DFT results

crystal  case  theory  remark  spin-spin contribution to the zero-field splitting D [MHz]  unsigned ZFS E value (electron spin dipolar term only) [MHz]
4H-silicon carbide  V$_\text{Si}$, 4H phase, S = 3/2 center at the Si h site, net charge -1 e, local symmetry close to C_3v  hybrid DFT (HSE06)  such values missed their lab check; not corrected for spin contamination; values under 150 MHz may be the supercell's  12  0.00